Simulation summary

| Crystal | Space group | Case | Functional | Cell parameter a [Å] | b lattice parameter [Å] | Mean dopant–neighbour distance over the 6 closest atoms [Å] | ΔV_atom/V_atom [%] |
|---|---|---|---|---|---|---|---|
| SnGe4SeTe4 | Cm | Bi substituting for Te (site 1 of 4), 1 in 12 | PBEsol | 7.147 | 4.175 | 2.933 | -0.675 |